DFT results

We ran PBEsol on HSE06 geometries on the complex formed by boron on the silicon site and nitrogen on the oxygen site (BSi–NO) in alpha-quartz O2Si (charge +1, spin 1/2, about C1 symmetry, nucleus: Si with 3 O at 1.59 to 1.60 Å and 1 N at 1.89 Å, 1.89 Å from the atom with the most spin) and found that its Voronoi spin population of the atom is 0.004 electrons.
When the reaction SiHCl3(g) + H* → SiHCl2* + HCl(g) (exchange with a surface group; the two bonds swap partners) at a surface Ge atom next to Si on H-covered Si(001)-2×1 (2.36 nm² cell) is calculated with HSE06-D3(BJ)//r²SCAN+rVV10 (remark: not checked against measurements), the adsorption energy before reaction (negative if bound) is -0.40 eV, the E(separated products) − E(separated reactants) is 0.22 eV, the ΔE_rxn from the separated reactants to the adsorbed products, prior to desorption is 0.03 eV and the ΔE_des of the gaseous product is 0.19 eV.